Computed values

## n-butane (C4H10)
r2SCAN+D3(BJ) results
remark: doubtful
mean electron effective mass: 1.91 electron masses

## double perovskite Ca2LaNbO6, -0.5% [001] uniaxial strain
GGA-PBEsol results
mean electron effective mass: 1.11 electron masses

## orthorhombic AgSbS2 in No. 62, ε_biax = -0.5% in the (010) plane
GGA-PBEsol results
remark: doubtful
mean electron effective mass: 0.33 electron masses

## Cs2TlI3 in Immm
mTASK results
mean electron effective mass: 0.64 electron masses

## rhombohedral In2Tl2Al3P7 in No. 160
GGA-PBEsol results
remark: doubtful: the gap is so narrow that the bands may be inverted
mean electron effective mass: 0.04 electron masses

## C4H2N4S4 in C2/c
LDA results
remark: doubtful
mean electron effective mass: 2.66 electron masses

## monoclinic RbCuAg2Se2 in No. 12
HSE results
mean electron effective mass: 0.41 electron masses

## CsHSe in P21/m
PBEsol+D4 results
mean electron effective mass: 0.34 electron masses

## scheelite-type CaMoO4 in I41/a
r²SCAN results
mean electron effective mass: 2.73 electron masses

## orthorhombic Al2PAs in No. 31, +2.4% [010] uniaxial strain, lateral dimensions fixed
PBEsol+D3(BJ) results
mean electron effective mass: 0.32 electron masses

## orthorhombic HfZrO4 in No. 65, under +1.5% shear between [100] and [001]
r²SCAN results
remark: doubtful
mean electron effective mass: 0.88 electron masses

## monoclinic Sn6H14O5 in No. 5, at 3 GPa
rVV10 results
mean electron effective mass: 0.51 electron masses

## SnZrO3 in P4mm
r²SCAN results
mean electron effective mass: 0.34 electron masses

## rhombohedral KInSe2 in No. 166
GGA-PBEsol results
mean electron effective mass: 0.14 electron masses

## tetragonal K2GeBr4 in No. 139
r²SCAN results
mean electron effective mass: 0.19 electron masses

## orthorhombic Al4PAs3 in No. 38
r²SCAN results
mean electron effective mass: 0.31 electron masses

## cubic WPbO4 in No. 198
AM05 results
mean electron effective mass: 3.00 electron masses

## trigonal Ba3HfMn2O9 in No. 164, under +1.5% shear between [0001] and [11-20]
r²SCAN results
remark: doubtful
mean electron effective mass: 0.61 electron masses

## monoclinic SnS in No. 11, ε_biax = +2% in the (001) plane
optB88-vdW results
remark: doubtful
mean electron effective mass: 0.18 electron masses
experimental value: unstrained SnS (orthorhombic, Pnma): electron mass 0.45 m_e (density-of-states)

## tetragonal LiCd2GaS4 in No. 121
TASK results
mean electron effective mass: 0.29 electron masses

## orthorhombic TiSiO4 in No. 47
mBJ results
remark: doubtful
mean electron effective mass: 0.82 electron masses

## quartz (SiO2) in No. 154
r²SCAN results
mean electron effective mass: 0.50 electron masses
experimental value: SiO2 (amorphous): electron mass 0.5 m_e (film, tunnelling effective mass, thermally grown thin oxide, Fowler-Nordheim tunnelling)

## V2S5 in Pmmn
r²SCAN results
mean electron effective mass: 1.30 electron masses

## hexagonal MgCdZnSe3 in No. 186, at 3 GPa
GLLB-SC results
mean electron effective mass: 0.15 electron masses

## cubic Cu2O in No. 224, under +2.25% shear between [110] and [001]
BEEF-vdW results
mean electron effective mass: 0.89 electron masses
experimental value: unstrained Cu2O (cuprite, Pn-3m): electron mass 0.99 m_e (polaron mass, uncorrected)

## triclinic C34H44 in No. 2, at 1.5 GPa
r2SCAN+D3(BJ) results
remark: doubtful
mean electron effective mass: 3.21 electron masses

## triclinic C10H6Cl2N2S2 in No. 2, at 3 GPa
SCAN+rVV10 results
mean electron effective mass: 0.77 electron masses

## pseudobrookite MgTi2O5
r²SCAN results
remark: doubtful
mean electron effective mass: 1.89 electron masses

## CdMnS2 in Cm, -1% biaxial strain in the (100) plane
LDA results
mean electron effective mass: 1.23 electron masses

## tetragonal Li2MnCl4 in No. 82
sX-LDA results
mean electron effective mass: 0.45 electron masses

## trigonal BaRhO6I in No. 149
r2SCAN+rVV10 results
remark: doubtful
mean electron effective mass: 1.24 electron masses

## rhombohedral Al4B3P3As4 in No. 160, +0.75% [0001] uniaxial strain
GGA-PBEsol results
remark: doubtful: the gap is so narrow that the bands may be inverted
mean electron effective mass: 0.32 electron masses